* Al₄Ge₂O₈(OH)F₃ (Pc), gap: HSE06, wavelength: 589, thickness: 500: DFT (r2SCAN) calculated Kane energy of the transition across the least direct gap 0.44 eV
* AgInS2 (Pna21), gap: HSE06, wavelength: 589, thickness: 500: DFT (r2SCAN) calculated Kane energy of the transition across the least direct gap 1.84 eV
* BaGe₂O₅ (barium digermanate) (Cmce), gap: HSE06, wavelength: 589, thickness: 500: DFT (r2SCAN) calculated Kane energy of the transition across the least direct gap 0.00 eV
* hexagonal perovskite Ba₅Nb₄O₁₅, gap: HSE06, wavelength: 589, thickness: 500: DFT (r2SCAN) calculated Kane energy of the transition across the least direct gap 0.02 eV
* Cu₂MgSnS₄ (copper magnesium tin sulfide) (I4̄2m), gap: HSE06, wavelength: 589, thickness: 500: DFT (r2SCAN) calculated Kane energy of the transition across the least direct gap 1.59 eV
* neodymium palladium oxide (Nd₂PdO₄) (Cmce), gap: HSE06, wavelength: 589, thickness: 500: DFT (r2SCAN) (remark: 4f levels left out) calculated Kane energy of the transition across the least direct gap 0.00 eV